Calculations on the gas-phase ion-pair formation e⁻ + GaCl(NH2) → GaCl⁺ + NH2⁻ + e⁻ with PBE0-D3(BJ)//ωB97X-D3(BJ) (remark: not checked against measurements) yield an E_th (thermochemical, 0 K) of 10.64 eV. With HSE06 on r2SCAN geometries, we obtain for an O atom (bonded to 2 In and 1 Zn at 1.85 to 2.10 Å) in a-InGaZnO4 model prepared by cooling at 3 K/ps (defect-free quenched configuration #5) (remark: such values missed their lab check; a learned potential made the glass) a ¹⁷O quadrupole coupling constant (C_Q) of 4.57 MHz. With transition-state theory on r2SCAN+rVV10, we obtain for the reaction HfCp(OMe)3 → Hf(C5H5)(OMe)2* + OMe* (opening one of the surface's Si-Si bonds; HfCp(OMe)3 = (cyclopentadienyl)trimethoxohafnium) on Si(100)-(2×1), with one H on each dimer atom (1.18 nm² cell, gas at 10 Pa) (remark: this method missed its lab check on sticking probabilities; a lower path may exist; the product can fall back, so it assumes a further step that takes 1 s; with estimated vibrations) a lg(r_net / s⁻¹) per site, competing pathways excluded, T = 150 °C of -31.1, a lg(r_net / s⁻¹) per site, competing pathways excluded, T = 250 °C of -28.4, a lg(r_net / s⁻¹) per site, competing pathways excluded, T = 350 °C of -26.6 and a lg(r_net / s⁻¹) per site, competing pathways excluded, T = 450 °C of -25.3. With ωB97M-V//ωB97X-D3(BJ), we obtain for gaseous SiMe3(Me-amd) (name: (N,N'-dimethylacetamidinato)trimethylsilane) (remark: not checked against measurements) a VIE of 7.80 eV and an adiabatic ionisation energy of 7.43 eV.